Relaxed structures from a DFT study of an ordered monolayer of the sulfonic acid C18H38O3S (R-SO3H → RSO3* + H*, R = octadecyl, H* on a surface anion) on bare β-Ga2O3(010)

They can include metastable forms, forms that only their symmetry keeps from distorting, and reference structures, such as a clean host or a free molecule. Many lattices were held, and may come from another functional. Learned potentials proposed many of the starting structures, and made any amorphous part.

A slab (36 C, 24 Ga, 76 H, 42 O and 2 S atoms), relaxed in rev-vdW-DF2 with the first 20 atoms held:
180
Lattice="2.8843 11.8541 0 -5.7975 0 0 0 0 54" pbc="T T F"
O -4.342 0.069 1.014
O -4.298 3.641 1.036
O -1.664 3.983 1
O -1.263 7.878 1
O 1.372 8.219 1.036
O 1.416 11.791 1.014
Ga -4.383 1.8 1.404
Ga -0.049 4.481 1.366
Ga -2.877 7.38 1.366
Ga 1.456 10.06 1.404
Ga -1.458 0.983 2.488
Ga -2.792 4.064 2.471
Ga -0.135 7.796 2.471
Ga -1.469 10.877 2.488
O 0.099 5.854 2.574
O -3.025 6.006 2.574
O 0.068 2.008 2.723
O -2.979 2.07 2.684
O 0.053 9.79 2.684
O -2.995 9.852 2.723
O -4.229 3.882 4.118
O -1.609 4.069 4.069
O -1.296 7.802 4.118
O -1.5 0.017 4.15
Ga 0.011 4.924 4.203
Ga -2.93 6.96 4.209
O 1.3 7.991 4.172
O -1.433 11.813 4.153
Ga -4.472 1.88 4.273
Ga 1.55 9.963 4.278
Ga -2.808 4.026 5.556
Ga -1.48 1.026 5.714
O -3.037 2.06 5.691
O -2.975 5.949 5.735
O 0.07 5.924 5.743
Ga -0.139 7.825 5.667
Ga -1.466 10.841 5.728
O 0.128 1.922 5.759
O 0.101 9.788 5.76
O -3.064 9.916 5.811
O -4.24 3.879 7.114
O -1.55 4.008 7.082
O -1.516 0.067 7.336
Ga 0.018 4.897 7.298
O -1.357 7.771 7.256
O 1.327 7.957 7.326
O -1.412 11.844 7.322
Ga -4.554 1.907 7.392
Ga -2.955 6.86 7.368
Ga 1.526 9.989 7.356
Ga -2.827 3.994 8.439
Ga -0.163 7.844 8.701
Ga -1.424 1.241 8.813
O -3.01 2.218 8.805
O 0.055 2.22 8.782
O 0.161 9.721 8.752
O -2.933 9.97 8.81
O -3.046 5.747 8.878
O 0.182 5.924 8.893
Ga -1.296 10.819 8.853
H 1.184 5.843 9.127
H -3.178 9.346 9.555
O -1.638 0.217 10.442
O -0.979 7.992 10.457
O -1.215 11.819 10.457
O -3.434 8.022 10.575
H -2.124 5.483 10.816
S -2.866 0.217 11.33
S -2.199 7.747 11.339
H 0.321 9.795 11.543
C -2.136 6.017 11.774
H -0.764 3.618 11.969
O -3.032 1.393 12.133
H -0.004 6.003 12.131
H -3.092 5.811 12.287
C 0.147 10.589 12.289
C -0.929 5.678 12.644
O -2.06 8.516 12.555
H -0.874 10.45 12.679
C -0.876 4.172 12.922
H 2.198 10.691 12.993
H 1.194 8.405 13.219
H 0.341 1.687 13.338
H -1.843 3.844 13.35
H -4.566 4.024 13.414
C 1.184 10.541 13.403
H -0.985 6.239 13.593
C 0.253 3.781 13.875
C 1.082 9.144 14.033
H 0.997 11.336 14.145
C 0.23 2.3 14.253
H -3.484 6.8 14.436
H 0.06 8.996 14.431
H -0.765 2.052 14.676
H -3.487 2.135 14.824
H 0.184 4.395 14.795
H -2.685 9.17 14.773
H -1.525 11.659 14.811
C 2.117 8.834 15.112
C -4.482 1.923 15.26
C -3.625 7.332 15.398
H -2.346 4.88 15.611
C -4.544 0.459 15.696
H 1.193 6.988 15.789
H -1.54 7.247 15.959
H 1.892 9.392 16.039
H -5.559 0.234 16.081
H -4.572 2.57 16.155
H -2.491 0.284 16.37
C -2.517 6.907 16.358
H -0.618 9.826 16.357
C -2.476 5.395 16.584
C -3.511 0.095 16.763
H -1.245 2.891 16.883
H -3.459 5.057 16.97
H -0.389 5.249 17.145
C -0.728 10.497 17.23
H -2.641 7.423 17.33
C -1.378 4.952 17.548
H -3.626 0.773 17.631
H -1.747 10.308 17.623
H 0.423 8.041 17.692
C -1.383 3.45 17.83
H 1.317 10.395 17.93
H -2.383 3.156 18.208
H -0.232 0.927 18.299
C 0.307 10.114 18.288
H 0.687 3.272 18.448
H -1.49 5.501 18.504
C 0.296 8.623 18.625
C -0.32 3.025 18.842
H -4.234 6.169 18.93
H -0.7 8.338 19.021
C -0.378 1.542 19.208
H -3.431 8.541 19.241
H 0.142 10.708 19.208
H -1.396 1.299 19.573
C 1.379 8.212 19.622
H -0.437 3.63 19.763
H -2.284 10.882 19.84
H -4.128 1.328 19.883
C 1.417 6.707 19.887
H -3.122 4.233 20.224
C -5.15 1.146 20.271
H 0.43 6.376 20.267
H -2.302 6.6 20.484
H 1.232 8.753 20.577
C -2.386 11.545 20.721
C -3.292 6.291 20.876
H -5.26 1.812 21.148
H 2.392 11.365 21.116
C -3.281 4.79 21.168
H -1.271 9.07 21.171
H -0.34 11.401 21.416
H -2.011 2.333 21.508
H -4.282 4.485 21.533
H -1.224 4.696 21.841
H -3.427 6.847 21.823
C -1.355 11.139 21.776
C -1.401 9.647 22.107
C -2.225 4.372 22.191
H -0.177 7.182 22.37
C -2.202 2.866 22.458
H -2.408 9.384 22.484
H -1.512 11.734 22.697
H -3.206 2.54 22.788
H 0.656 9.52 22.771
H -2.401 4.911 23.142
C -0.347 9.199 23.119
H -0.152 2.785 23.202
C -0.34 7.685 23.341
C -1.162 2.456 23.499
H -1.131 1.362 23.635
H -1.342 7.363 23.682
H 1.726 7.532 24.028
H -0.513 9.715 24.084
C 0.715 7.222 24.344
H 0.72 6.125 24.449
H -1.382 2.91 24.479
H 0.534 7.655 25.341

A slab (36 C, 24 Ga, 76 H, 42 O and 2 S atoms), relaxed in rev-vdW-DF2 with the first 20 atoms held:
180
Lattice="2.8843 11.8541 0 -5.7975 0 0 0 0 54" pbc="T T F"
O -4.342 0.069 1.014
O -4.298 3.641 1.036
O -1.664 3.983 1
O -1.263 7.878 1
O 1.372 8.219 1.036
O 1.416 11.791 1.014
Ga -4.383 1.8 1.404
Ga -0.049 4.481 1.366
Ga -2.877 7.38 1.366
Ga 1.456 10.06 1.404
Ga -1.458 0.983 2.488
Ga -2.792 4.064 2.471
Ga -0.135 7.796 2.471
Ga -1.469 10.877 2.488
O 0.099 5.854 2.574
O -3.025 6.006 2.574
O 0.068 2.008 2.723
O -2.979 2.07 2.684
O 0.053 9.79 2.684
O -2.995 9.852 2.723
O -1.633 4.062 4.12
O -1.319 7.794 4.071
O 1.3 7.977 4.117
O -1.426 11.845 4.14
O -1.496 0.047 4.159
O -4.227 3.87 4.171
Ga 0.002 4.899 4.212
Ga -2.938 6.936 4.204
Ga -4.475 1.901 4.273
Ga 1.542 9.979 4.269
Ga -0.119 7.828 5.558
Ga -1.457 1.013 5.742
Ga -2.788 4.037 5.675
O -2.995 5.94 5.746
O 0.049 5.911 5.74
O 0.111 9.795 5.692
Ga -1.448 10.828 5.693
O 0.138 1.943 5.803
O -3.023 2.07 5.76
O -3.058 9.938 5.755
O -1.383 7.859 7.087
O 1.313 7.979 7.119
O -1.527 0.014 7.346
Ga -4.435 1.869 7.334
O -4.243 3.903 7.312
O -1.565 4.096 7.264
Ga -2.944 6.956 7.306
O -1.402 11.79 7.301
Ga 0.038 4.996 7.376
Ga 1.619 9.953 7.383
Ga -0.103 7.872 8.443
Ga -2.753 4.015 8.72
O 0.022 1.837 8.778
O -3.074 2.151 8.755
O 0.078 9.648 8.816
O -2.999 9.656 8.784
Ga -1.509 10.617 8.768
Ga -1.63 1.033 8.891
O -3.111 5.924 8.907
O 0.12 6.124 8.884
H -4.117 6.006 9.131
H 0.326 2.469 9.491
O 0.719 3.844 10.317
O -1.34 11.728 10.331
O -1.749 3.895 10.434
O -1.792 0.198 10.599
H -0.57 6.338 10.969
S -0.449 4.026 11.213
S -0.217 11.755 11.339
H -3.353 2.193 11.63
C -0.431 5.691 11.846
H -4.069 5.73 11.987
H 0.966 8.098 12.05
O -0.096 10.581 12.154
C -3.502 1.337 12.31
O -0.448 3.111 12.334
H -4.583 1.25 12.508
H -1.324 5.758 12.49
C 0.855 6.003 12.609
C 0.92 7.489 12.972
H -1.601 1.298 13.334
H 2.272 9.922 13.323
H -2.754 3.592 13.367
H -2.747 7.552 13.372
H 0.902 5.381 13.521
H -0.018 7.787 13.48
C -2.664 1.453 13.58
C -3.693 7.837 13.874
C -2.827 2.853 14.185
C 2.15 9.32 14.242
H -2.956 0.668 14.298
H -3.842 2.969 14.612
H -1.663 5.259 14.654
H 1.168 9.614 14.663
H -0.773 2.897 14.819
H -3.747 7.228 14.799
H -1.556 9.462 14.798
H -2.488 11.795 14.798
C -1.759 3.182 15.229
C -2.548 9.675 15.241
C -1.726 4.667 15.589
C -2.607 11.137 15.683
H -0.422 7.112 15.829
H 0.39 4.736 16.021
H -1.907 2.573 16.14
H -2.682 4.965 16.065
H -2.635 9.024 16.134
H 2.179 11.354 16.082
H -4.5 1.776 16.343
H -0.547 11.332 16.328
C -0.559 5.056 16.495
C -1.564 11.505 16.736
C -0.501 6.556 16.784
H 0.769 9.036 17.088
C -4.564 1.097 17.215
H 1.614 6.668 17.245
H -1.46 6.878 17.238
H -0.623 4.496 17.448
H 0.225 1.261 17.646
H -1.658 10.82 17.601
H -3.498 3.587 17.705
C 0.648 6.961 17.706
H -2.497 1.26 17.829
C 0.668 8.455 18.027
C -3.501 1.492 18.238
H -0.312 8.746 18.456
H 1.837 10.959 18.489
C -3.556 2.97 18.623
H -3.033 8.612 18.559
H 0.579 6.386 18.65
H -2.369 5.466 18.965
C 1.776 8.853 19.001
H -3.603 0.866 19.145
H -1.464 3.117 19.142
H -4.542 3.199 19.074
C 1.739 10.329 19.395
C -2.444 3.391 19.582
H 0.742 10.567 19.816
C -2.449 4.885 19.905
H 1.697 8.231 19.914
H -0.121 0.986 20.001
H -1.98 10.541 19.967
H -3.428 5.162 20.345
H -1.234 7.378 20.261
H -0.351 5.025 20.41
C -2.982 10.716 20.409
H -2.523 2.809 20.52
C -0.173 0.312 20.878
C -1.327 5.299 20.857
C -1.329 6.79 21.195
H -1.173 0.478 21.326
H -3.046 10.041 21.283
H -4.905 2.81 21.359
H -3.893 0.501 21.462
H -0.042 9.247 21.528
H -2.312 7.066 21.627
H -1.404 4.71 21.791
H 0.76 6.878 21.751
C -4.894 0.716 21.887
C -0.219 7.19 22.167
C -4.969 2.193 22.276
C -0.178 8.688 22.472
H -3.831 4.694 22.601
H -0.167 2.407 22.712
H -4.98 0.085 22.794
H -2.887 2.376 22.841
H -1.158 9.006 22.874
H -0.339 6.626 23.112
H 1.915 8.74 23.087
C -3.882 2.638 23.255
C 0.928 9.061 23.46
C -3.921 4.138 23.552
H 0.971 10.148 23.632
H 0.884 4.402 23.962
H -1.827 4.347 24.128
H -3.977 2.07 24.2
H 0.769 8.571 24.435
C -2.829 4.594 24.518
H -2.863 5.683 24.685
H -2.932 4.1 25.498

A slab (36 C, 24 Ga, 76 H, 42 O and 2 S atoms), relaxed in rev-vdW-DF2 with the first 20 atoms held:
180
Lattice="2.8843 11.8541 0 -5.7975 0 0 0 0 54" pbc="T T F"
O -4.342 0.069 1.014
O -4.298 3.641 1.036
O -1.664 3.983 1
O -1.263 7.878 1
O 1.372 8.219 1.036
O 1.416 11.791 1.014
Ga -4.383 1.8 1.404
Ga -0.049 4.481 1.366
Ga -2.877 7.38 1.366
Ga 1.456 10.06 1.404
Ga -1.458 0.983 2.488
Ga -2.792 4.064 2.471
Ga -0.135 7.796 2.471
Ga -1.469 10.877 2.488
O 0.099 5.854 2.574
O -3.025 6.006 2.574
O 0.068 2.008 2.723
O -2.979 2.07 2.684
O 0.053 9.79 2.684
O -2.995 9.852 2.723
O -1.627 4.051 4.112
O -1.318 7.8 4.068
O 1.299 7.983 4.118
O -1.436 11.843 4.148
O -1.493 0.051 4.162
O -4.233 3.865 4.176
Ga 0.001 4.906 4.217
Ga -2.938 6.944 4.19
Ga -4.484 1.897 4.283
Ga 1.541 9.985 4.271
Ga -0.123 7.839 5.56
O -3.033 2.063 5.747
Ga -2.784 4.025 5.659
O -3.001 5.927 5.711
O 0.034 5.911 5.748
O 0.108 9.816 5.69
Ga -1.459 10.835 5.71
Ga -1.467 1.01 5.752
O 0.137 1.928 5.837
O -3.067 9.939 5.771
O -1.397 7.884 7.069
O 1.291 7.981 7.102
Ga -2.962 6.975 7.241
O -4.265 3.895 7.327
O -1.578 4.066 7.253
O -1.412 11.779 7.34
O -1.503 0.029 7.367
Ga -4.434 1.864 7.362
Ga 0.014 4.987 7.387
Ga 1.593 9.951 7.389
Ga -0.126 7.787 8.439
O -3.051 2.119 8.689
Ga -2.798 4.03 8.682
O -3.071 5.988 8.813
O 0.064 9.582 8.766
O -3.053 9.722 8.841
Ga -1.498 10.579 8.785
Ga -1.587 1.071 8.902
O 0.058 1.938 8.912
O 0.087 6.058 8.91
H -4.002 6.083 9.198
H 0.498 2.141 9.776
O -2.304 4.025 10.513
O -1.137 11.373 10.515
O -1.693 0.345 10.642
H 1.315 9.56 10.698
S 0.097 11.443 11.387
O -4.285 2.952 11.503
O -4.082 5.416 11.541
S -3.416 4.125 11.593
C 0.866 9.849 11.661
H 0.06 9.151 11.945
H -2.529 8.488 12.001
H -1.009 2.636 12.323
H 2.596 10.848 12.5
O -3.117 0.164 12.655
C 1.922 10.012 12.76
C -3.049 8.737 12.947
H -1.783 5.009 12.962
C -2.402 4.103 13.07
H -3.713 7.876 13.156
C -1.556 2.852 13.256
H -0.673 7.346 13.41
H -2.213 1.995 13.458
H -5.051 1.433 13.671
H 1.43 10.283 13.71
H -3.115 4.263 13.898
H -1.374 9.765 13.865
C -2.034 8.902 14.082
H 0.15 3.841 14.15
C -1.194 7.652 14.341
C -0.541 3.01 14.39
C 0.258 1.725 14.618
H -1.867 6.811 14.599
H 1.174 6.273 14.789
H -0.442 0.905 14.875
H -3.22 0.246 15.017
H -2.574 9.173 15.011
H 0.509 8.673 15.213
H -1.061 3.296 15.326
H -3.777 2.664 15.456
C -0.167 7.831 15.46
C -4.485 1.852 15.718
C 0.659 6.572 15.724
C -3.696 0.564 15.962
H -0.022 5.735 15.975
H -2.77 5.177 16.161
H -1.512 11.606 16.239
H 1.578 11.012 16.298
H -0.69 8.131 16.39
H -3.427 7.574 16.601
H -4.971 2.171 16.661
H -1.947 1.539 16.787
C -4.109 6.735 16.843
C -2.626 0.702 17.045
C -3.289 5.469 17.096
H -3.973 4.631 17.334
C 1.082 11.285 17.252
H -0.927 4.058 17.517
H 0.406 10.442 17.493
H -2.331 9.873 17.619
H 1.17 7.028 17.778
H -3.105 0.988 18.003
H -1.573 6.454 17.976
H -0.07 0.408 18.108
C -2.257 5.616 18.214
C 2.138 11.419 18.349
C -1.442 4.346 18.455
C -2.835 10.15 18.567
H -2.127 3.508 18.691
H -3.512 9.308 18.805
H -4.871 2.937 18.853
H -0.451 8.746 18.949
H -2.773 5.905 19.152
H 0.276 5.326 19.337
H 1.639 11.696 19.299
H -1.111 11.133 19.433
C -0.405 4.484 19.571
C -1.787 10.289 19.672
C 0.415 3.213 19.796
C -0.961 9.022 19.894
H -0.268 2.372 20.026
H -1.638 8.178 20.13
H -3.006 1.806 20.187
H 1.438 7.635 20.298
H -0.918 4.763 20.513
H -2.291 10.567 20.619
H -3.661 4.185 20.679
H 0.756 10.008 20.769
C -4.344 3.344 20.91
C 0.08 9.164 21.005
C -3.524 2.072 21.129
C 0.907 7.899 21.234
H -4.206 1.227 21.348
H 0.23 7.049 21.445
H -1.153 0.67 21.509
H -2.508 6.517 21.644
H -4.852 3.62 21.855
H -0.431 9.443 21.949
H -1.815 3.044 22.033
H -3.205 8.891 22.162
C -2.492 2.195 22.251
C 1.923 8.032 22.369
C -1.663 0.926 22.457
C -3.031 6.775 22.587
H -2.341 0.08 22.675
H -3.697 5.918 22.806
H -0.608 5.399 22.991
H -3.008 2.453 23.197
H 1.391 8.282 23.308
H 0.076 1.882 23.364
H -1.342 7.776 23.489
C -0.627 1.059 23.573
H -0.037 0.136 23.692
C -2.002 6.916 23.709
C -1.159 5.657 23.911
H -1.793 4.792 24.167
H -1.111 1.276 24.539
H -0.42 5.784 24.718
H -2.525 7.168 24.65

A slab (18 C, 24 Ga, 38 H, 39 O and 1 S atoms), relaxed in rev-vdW-DF2 with the first 20 atoms held:
120
Lattice="2.8843 11.8541 0 -5.7975 0 0 0 0 54" pbc="T T F"
O -4.342 0.069 1.014
O -4.298 3.641 1.036
O -1.664 3.983 1
O -1.263 7.878 1
O 1.372 8.219 1.036
O 1.416 11.791 1.014
Ga -4.383 1.8 1.404
Ga -0.049 4.481 1.366
Ga -2.877 7.38 1.366
Ga 1.456 10.06 1.404
Ga -1.458 0.983 2.488
Ga -2.792 4.064 2.471
Ga -0.135 7.796 2.471
Ga -1.469 10.877 2.488
O 0.099 5.854 2.574
O -3.025 6.006 2.574
O 0.068 2.008 2.723
O -2.979 2.07 2.684
O 0.053 9.79 2.684
O -2.995 9.852 2.723
O -1.6 4.043 4.077
O -1.312 7.804 4.079
O 1.308 7.987 4.145
O -1.427 11.838 4.14
O -1.501 0.038 4.152
O -4.22 3.865 4.153
Ga 0.018 4.917 4.214
Ga -2.931 6.939 4.223
Ga -4.483 1.891 4.263
Ga 1.55 9.973 4.285
Ga -2.763 4.026 5.592
Ga -0.13 7.841 5.593
Ga -1.467 0.993 5.735
O -3.035 2.049 5.744
O 0.045 5.92 5.742
O 0.117 9.816 5.726
Ga -1.446 10.845 5.705
O 0.135 1.903 5.798
O -2.97 5.924 5.752
O -3.071 9.988 5.801
O -1.527 3.932 7.142
O -1.39 7.895 7.105
O -4.291 3.875 7.209
O 1.341 7.961 7.165
Ga -4.432 1.901 7.307
O -1.374 11.829 7.324
O -1.525 0.059 7.378
Ga -0.013 4.989 7.377
Ga -2.922 6.896 7.384
Ga 1.605 9.938 7.434
Ga -2.848 4.142 8.483
Ga -0.087 7.734 8.468
Ga -1.465 10.588 8.734
O 0.07 9.561 8.832
Ga -1.574 1.163 8.853
O 0.102 1.994 8.894
O -3.018 2.304 8.867
O -2.922 5.882 8.916
O -0.005 5.989 8.912
O -3.033 9.781 8.879
H -5.144 1.736 9.667
O -1.187 11.82 10.254
O -1.637 0.211 10.514
H 0.606 9.576 11.039
H -1.998 9.762 11.301
S -0.053 11.796 11.261
H -0.799 7.53 11.455
H -3.282 7.69 11.54
C 0.079 10.11 11.845
H -2.335 5.421 11.859
H 0.975 5.619 12.132
C -1.311 9.533 12.135
O -3.174 0.858 12.337
C -1.293 8.013 12.322
H -3.876 3.347 12.539
C -2.714 7.46 12.463
C -2.763 5.956 12.729
H 0.722 10.167 12.739
C -4.177 5.441 13.014
H -1.735 10.021 13.031
H -0.534 3.607 13.073
H -0.69 7.741 13.208
H -3.224 7.991 13.293
H -5.306 1.374 13.449
C -4.211 3.96 13.396
H -2.113 5.718 13.593
H 1.186 6.038 13.842
C 0.218 3.469 13.876
H -1.92 1.764 14.21
H -3.469 3.779 14.198
H 2.113 11.349 14.197
C 0.226 2.004 14.318
H -0.118 4.106 14.719
H -0.324 11.528 14.778
C -1.099 1.507 14.901
H 0.866 9.259 14.869
H -4.759 1.851 15.056
C 1.784 11.847 15.134
H -1.621 9.389 15.241
H -0.436 7.149 15.43
C 0.427 11.273 15.55
H -2.944 7.275 15.686
C 0.448 9.757 15.768
H -1.314 2.031 15.853
H -1.828 5.04 15.88
H 2.548 11.584 15.891
C -0.927 9.158 16.073
H -4.346 5.175 16.214
C -0.902 7.646 16.304
C -2.286 7.043 16.547
H 0.084 11.77 16.478
H 1.147 9.512 16.59
C -2.266 5.53 16.769
C -3.653 4.947 17.041
H -1.355 9.657 16.964
H -3.62 3.852 17.156
H -0.244 7.417 17.164
H -2.752 7.536 17.423
H -1.588 5.293 17.61
H -4.087 5.371 17.962

A slab (18 C, 24 Ga, 38 H, 39 O and 1 S atoms), relaxed in rev-vdW-DF2 with the first 20 atoms held:
120
Lattice="2.8843 11.8541 0 -5.7975 0 0 0 0 54" pbc="T T F"
O -4.342 0.069 1.014
O -4.298 3.641 1.036
O -1.664 3.983 1
O -1.263 7.878 1
O 1.372 8.219 1.036
O 1.416 11.791 1.014
Ga -4.383 1.8 1.404
Ga -0.049 4.481 1.366
Ga -2.877 7.38 1.366
Ga 1.456 10.06 1.404
Ga -1.458 0.983 2.488
Ga -2.792 4.064 2.471
Ga -0.135 7.796 2.471
Ga -1.469 10.877 2.488
O 0.099 5.854 2.574
O -3.025 6.006 2.574
O 0.068 2.008 2.723
O -2.979 2.07 2.684
O 0.053 9.79 2.684
O -2.995 9.852 2.723
O -1.482 0.009 4.138
O -1.624 4.098 4.086
O -1.321 7.783 4.098
O -1.419 11.825 4.149
O -4.243 3.895 4.152
Ga 0.001 4.951 4.22
Ga -2.948 6.927 4.229
O 1.295 7.971 4.162
Ga -4.5 1.886 4.276
Ga 1.579 9.949 4.277
Ga -2.81 4.024 5.585
Ga -0.186 7.861 5.631
Ga -1.521 1.019 5.693
O -3.076 2.062 5.681
O 0.175 9.761 5.73
O -2.933 9.854 5.741
Ga -1.352 10.839 5.722
O 0.067 1.952 5.769
O -2.976 5.966 5.801
O 0.056 5.959 5.765
O -1.583 3.903 7.097
O -4.339 3.83 7.199
O 1.281 11.8 7.221
O -4.275 0.02 7.254
Ga -4.569 1.904 7.336
Ga -0.058 4.908 7.322
O -1.299 7.905 7.282
Ga -2.882 6.909 7.44
Ga 1.882 9.974 7.354
O 1.403 8.078 7.462
Ga -2.874 4.08 8.482
Ga -0.033 7.503 8.64
Ga -1.788 0.904 8.849
O -3.063 2.257 8.766
O 0.003 5.738 8.921
O -2.921 5.827 8.903
O 0.035 1.331 9.027
O -3.064 10.119 9.001
Ga -1.904 11.502 9.044
O -0.179 11.675 9.812
O -0.061 8.758 9.974
H 0.105 11.092 10.599
H -3.31 8.22 10.819
H 1.229 5.972 10.931
H -3.244 3.803 11.19
H -2.041 6.046 11.2
H -0.737 3.837 11.385
S 0.307 8.769 11.493
H -1.682 1.545 11.7
C 1.867 7.911 11.679
C -4.082 6.397 11.826
O 0.531 10.192 11.783
C -2.71 5.746 12.023
C -2.756 4.222 12.099
H -5.021 1.778 12.258
C -1.358 3.621 12.278
O -0.716 8.104 12.254
C -1.344 2.123 12.586
H -3.491 8.369 12.582
H 2.742 11.351 12.622
H 1.061 6.183 12.689
H -3.404 3.904 12.94
H -2.249 6.135 12.949
C 0.023 1.619 13.055
H -0.865 4.153 13.116
H -2.093 1.91 13.373
C 0.025 0.154 13.497
H -0.745 11.702 13.525
H 0.345 2.249 13.908
H -1.984 9.49 13.897
C -1.604 11.588 14.214
H 2.045 11.831 14.166
H 0.46 9.812 14.429
H -0.809 7.587 14.718
C -1.646 10.144 14.723
H 1.714 7.794 14.827
H 0.599 5.541 15.035
H -4.303 0.422 15.062
H -2.681 5.716 15.122
C -0.294 9.621 15.216
H -3.728 3.428 15.332
H -1.23 3.643 15.4
C -0.3 8.123 15.54
H -2.406 10.053 15.522
H -2.21 1.317 15.71
C 1.101 7.533 15.714
C 1.117 6.013 15.893
C -3.27 5.435 16.017
H 0.038 10.199 16.1
C -3.223 3.915 16.19
C -1.796 3.376 16.313
C -1.728 1.865 16.536
H -0.901 7.934 16.45
H -0.686 1.513 16.606
H 1.608 8.011 16.574
H 0.525 5.739 16.788
H -2.755 5.912 16.873
H -3.804 3.627 17.087
H -1.285 3.896 17.144
H -2.244 1.578 17.468

A slab (18 C, 24 Ga, 38 H, 39 O and 1 S atoms), relaxed in rev-vdW-DF2 with the first 20 atoms held:
120
Lattice="2.8843 11.8541 0 -5.7975 0 0 0 0 54" pbc="T T F"
O -4.342 0.069 1.014
O -4.298 3.641 1.036
O -1.664 3.983 1
O -1.263 7.878 1
O 1.372 8.219 1.036
O 1.416 11.791 1.014
Ga -4.383 1.8 1.404
Ga -0.049 4.481 1.366
Ga -2.877 7.38 1.366
Ga 1.456 10.06 1.404
Ga -1.458 0.983 2.488
Ga -2.792 4.064 2.471
Ga -0.135 7.796 2.471
Ga -1.469 10.877 2.488
O 0.099 5.854 2.574
O -3.025 6.006 2.574
O 0.068 2.008 2.723
O -2.979 2.07 2.684
O 0.053 9.79 2.684
O -2.995 9.852 2.723
O -4.231 3.87 4.143
O -1.617 4.066 4.085
O -1.31 7.798 4.083
O 1.304 7.991 4.135
O -1.429 11.83 4.15
O -1.501 0.038 4.162
Ga 0.008 4.914 4.211
Ga -2.936 6.952 4.196
Ga -4.486 1.883 4.291
Ga 1.551 9.983 4.289
Ga -2.807 4.02 5.581
Ga -0.115 7.838 5.576
O -3.035 2.071 5.748
O -2.995 5.938 5.723
O 0.064 5.923 5.741
O 0.105 9.791 5.733
Ga -1.45 10.845 5.72
Ga -1.483 1.006 5.752
O 0.12 1.927 5.794
O -3.056 9.936 5.796
O -1.354 7.79 7.142
O -4.259 3.909 7.194
O -1.578 4.124 7.156
O 1.342 7.96 7.176
Ga -2.934 6.919 7.298
O -1.402 11.819 7.332
O -1.531 0.037 7.376
Ga -4.573 1.884 7.438
Ga 0.021 4.979 7.365
Ga 1.638 9.974 7.446
Ga -2.844 3.996 8.485
Ga -0.069 7.799 8.486
O 0.013 2.205 8.798
O 0.093 9.592 8.838
O -2.955 9.679 8.835
Ga -1.455 10.639 8.785
Ga -1.455 1.205 8.86
O -3.02 2.229 8.869
O -3.084 5.835 8.929
O 0.174 6.03 8.935
H -4.108 5.928 9.15
O -1.183 11.768 10.32
O -1.614 0.128 10.453
H 0.679 9.539 11.092
S 0.006 11.765 11.256
H -1.924 9.726 11.365
H -0.712 7.503 11.526
H -3.206 7.678 11.64
H -2.231 5.39 11.927
C 0.152 10.091 11.885
H 1.066 5.584 12.199
C -1.23 9.506 12.194
O -3.059 0.847 12.327
C -1.205 7.989 12.394
C -2.621 7.428 12.548
H -3.784 3.306 12.572
C -2.668 5.921 12.796
H 0.798 10.17 12.773
H -0.432 3.563 13.114
C -4.079 5.397 13.076
H -1.652 10 13.088
H -0.595 7.722 13.276
C -4.11 3.911 13.437
H -3.121 7.948 13.391
H -5.199 1.332 13.463
H -2.018 5.676 13.658
C 0.319 3.419 13.915
H 1.283 5.984 13.91
H -1.814 1.697 14.204
H -3.365 3.721 14.234
H 2.219 11.289 14.216
C 0.328 1.948 14.339
H -0.014 4.046 14.766
H -0.222 11.468 14.785
C -1.001 1.449 14.908
H 0.961 9.199 14.893
H -4.662 1.788 15.081
C 1.884 11.79 15.149
H -1.526 9.336 15.28
H -0.336 7.094 15.472
C 0.526 11.217 15.561
H -2.846 7.226 15.731
C 0.547 9.703 15.791
H -1.232 1.975 15.855
H -1.722 4.991 15.92
H 2.644 11.532 15.912
C -0.826 9.107 16.108
H -4.242 5.124 16.243
C -0.801 7.596 16.344
H 0.179 11.72 16.485
C -2.186 6.992 16.59
H 1.25 9.464 16.611
C -2.165 5.478 16.808
H -1.248 9.61 16.999
C -3.552 4.893 17.071
H -3.518 3.798 17.18
H -0.143 7.369 17.204
H -2.649 7.484 17.468
H -1.491 5.24 17.652
H -3.991 5.311 17.993
